Simulation summary

An oxygen interstitial (O_i) in α-neodymium metaborate was studied in DFT-HSE06 (remark: further charges may be stable; 4f levels left out), where its charge-state transition level (0/2−) referenced to the VBM equals 2.10 eV and its charge-state transition level (0/2−) under the CBM equals 5.28 eV.

an InNbS2(0001) slab in P-6m2 (half a layer of In termination above S) was studied in DFT-r2SCAN, where its vacuum work function equals 3.79 eV.

Within r2SCAN+rVV10, an AgAsBaS3(11-1) slab in C2/m (half a layer of S termination above As) is found to have an isotropic part of the surface stress tensor (positive for tension) of 0.2 N/m.

Within DD-RSH-CAM, interstitial Bi in Bi2Te3 in C2/m (remark: further charges may be stable; From another starting structure this defect rearranged the whole cell, so a lower form exists, its energies are upper limits, and its levels may be wrong) is found to have a charge-state transition level (3+/+) referenced to the VBM of 0.38 eV, a charge-state transition level (3+/+) under the CBM of 0.04 eV, a charge-state transition level (+/0) referenced to the VBM of 0.41 eV and a charge-state transition level (+/0) under the CBM of 0.00 eV.

Within r2SCAN+rVV10, a C9H4FeN2O4(001) slab in P21/c (H (out of CH2) termination above N (out of CN), C (out of CH), H (out of CH), C (out of CN), N, CH (out of CH2) and C, from the bulk band edges) is found to have a CBM depth below vacuum of 3.85 eV.

Vacancy-mediated magnesium self-diffusion in magnesium carbodiimide in R-3m (ion charge: 2, path: the easiest) was studied in HSE06 on a learned potential's paths, where its migration energy barrier equals 1.23 eV.

an In2O3Ti(101) slab in Pnma (In termination above In and O) was studied in r2SCAN+U, where its isotropic part of the surface stress tensor (positive for tension) equals 0.3 N/m.

Within r2SCAN with HSE06 band edges, antisite oxygen on the sulfur sublattice (OS) in scandium oxysulphide in P63/mmc (optimal growth conditions for forming the defect) is found to have a formation energy E_f of the defect with charge 0 for a Fermi level at the top of the valence band of 1.39 eV.

Within r2SCAN with HSE06 band edges, a manganese dopant on a zirconium site (MnZr) in reidite (zirconium orthosilicate) in I41/a is found to have a luminescence band width at room temperature for capture of an electron by the defect with charge -1 of 0.76 eV.

Within DFT-r2SCAN, a chemically disordered alloy of NbVCAs in P63/mmc is found to have a mixing energy per atom (ΔE_mix) of 36.3 meV/atom, an interaction parameter Ω of 0.290 eV per shared site, a theoretical density of 7.29 g/cm³ and a deviation from Vegard's law, (V − V_Vegard)/V_Vegard of 0.9 %.

Within DFT-r2SCAN, a GaInO5Zn2(10-10) slab in P63/mmc (Zn2O3 termination above In2Ga2O4) is found to have a γ_surf of 1.09 J/m².

A vacancy on the selenium sublattice (VSe) in Ca2Se4Si in Pnma (8d site (0.17, 0.54, 0.26)) was studied in r2SCAN+rVV10 with HSE06 band edges (remark: further charges may be stable), where its luminescence band width at room temperature for capture of an electron by the defect with charge +1 equals 0.55 eV.